DFT results

r2SCAN+rVV10 gives Hf8P9Se7 (P4mm, #99) a magnetic moment of 0.0 μB/atom. PBE predicts that Hg7In2Te10 (P-4m2, #115) has a magnetic moment of 0.0 μB/atom. r2SCAN+rVV10 predicts that Cs2IBr (Fm-3m) has a magnetic moment of 0.0 μB/atom. r2SCAN gives PaCF (P6_3mc, #186) a magnetic moment of 0.0 μB/atom.